{"compound": "CuAl2-type Ta2Ni", "system": "+1.5% biaxial strain in the (001) plane", "method": "HSE06", "remark": "without LO-TO splitting", "highest zone-center phonon [cm-1]": 357}
{"compound": "Cs2AuCl", "space_group": "P4/mmm", "method": "DD-RSH-CAM", "calculated band gap [eV]": 3.15}
{"compound": "n = 3 Ruddlesden–Popper Sr4Ti3O10", "system": "+1% biaxial strain in the (001) plane, other dimensions held", "method": "r²SCAN+D3(BJ)", "calculated smallest direct gap [eV]": 2.578}
{"compound": "zinc metasilicate", "space_group": "R3c", "method": "r²SCAN+D3(BJ)-ATM", "mean electronic relative permittivity": 3.716, "long-wavelength refractive index (mean over directions)": 1.928, "birefringence (extraordinary less ordinary index)": -0.026, "observed": "ZnSiO3 (amorphous): refractive index 1.65 (at 589 nm)"}
{"compound": "Pd3AgCu2", "space_group": "P-3m1", "system": "+2.4% shear strain between [11-20] and [0001]", "method": "EAM (force field)", "energy relative to the unstrained cell [meV/atom]": 0.910, "shear stress [GPa]": 0.848}
{"compound": "yttrium niobate", "space_group": "Cmc2_1", "system": "on the lattice of LaNbO4", "method": "r²SCAN", "static dielectric constant": 115.3}
{"compound": "HfMnCoGe", "space_group": "F-43m", "method": "PET-OMat-S (machine-learned potential)", "formation energy [eV/atom]": -0.33}
{"compound": "Ni2GaGe", "space_group": "P6_3/mmc", "method": "AM05", "remark": "doubtful: it includes the strain energy of another functional's geometry", "formation energy [eV/atom]": -0.29}
{"compound": "TaW", "space_group": "P4/nmm", "method": "LDA", "volume [Å³/atom]": 16.2}
{"compound": "scandium oxide", "space_group": "R-3c", "method": "OFR2", "remark": "doubtful: it includes the strain energy of another functional's geometry", "formation energy [eV/atom]": -3.64, "observed": "Sc2O3 (Ia-3): formation enthalpy -1906.7 kJ/mol (298 K)"}
{"compound": "TiAg5", "space_group": "P4/mmm", "method": "r²SCAN", "remark": "doubtful: a missing or small moment may come from starting with too little spin, or none", "resistivity at 300 K [μΩ cm]": 22.8}
{"compound": "InAl3P2SbAs", "space_group": "Amm2", "method": "MS0", "volume [Å³/atom]": 24.5}
{"compound": "Zn2AlNO2", "space_group": "Cmc2_1", "method": "r²SCAN", "lattice constant a [Å]": 9.462, "lattice constant b [Å]": 5.530, "lattice constant c [Å]": 5.169, "density [g/cm³]": 5.003, "mean distance to the nearest neighbour [Å]": 1.863}
{"compound": "InB3N3P", "space_group": "R3m", "method": "HSE06", "calculated smallest direct gap [eV]": 1.188}
{"compound": "RbTaOBr4", "space_group": "C2", "method": "r²SCAN+D3(BJ)", "lattice constant a [Å]": 13.31, "lattice constant b [Å]": 3.930, "lattice constant c [Å]": 7.912, "density [g/cm³]": 5.082, "mean distance to the nearest neighbour [Å]": 2.461, "β of the conventional cell [°]": 108.1}
{"compound": "Mg2NbPd3", "space_group": "P4/mmm", "system": "+2% biaxial strain in the (100) plane", "method": "r²SCAN", "remark": "without LO-TO splitting", "highest zone-center phonon [cm-1]": 272}
{"compound": "In4Al3As2P5", "space_group": "R3m", "method": "PBEsol", "hole mass (harmonic mean over directions) [m_e]": 0.196, "shear modulus (Hill average) [GPa]": 35.07, "Young's modulus (Hill average) [GPa]": 90.25, "elastic constant C11 [GPa]": 123.8, "elastic constant C12 [GPa]": 46.76}
{"compound": "Hf2ZnN", "space_group": "C2/m", "method": "LDA", "volume [Å³/atom]": 14.5}
{"compound": "Zr2PdN", "space_group": "R3m", "system": "on the lattice of Ti2PdN", "method": "r²SCAN", "resistivity at 300 K [μΩ cm]": 17.0}
{"compound": "Al4TeSeS2", "space_group": "R3m", "system": "at 4 GPa", "method": "HSE06+D3(BJ)", "volume [Å³/atom]": 21.7}
{"compound": "LaScZn4", "space_group": "P6/mmm", "method": "SevenNet-0 (machine-learned potential)", "formation energy [eV/atom]": -0.39}
{"compound": "strontium titanate", "space_group": "P2_1/m", "method": "r²SCAN", "static dielectric constant": 9.9, "observed": "SrTiO3 (cubic, Pm-3m): static permittivity 310"}
{"compound": "Zr2TaC2", "space_group": "C2/c", "method": "PBEsol", "formation energy [eV/atom]": -0.78}
{"compound": "AuInSn", "space_group": "P6_3mc", "method": "PBEsol", "resistivity at 300 K [μΩ cm]": 20.6}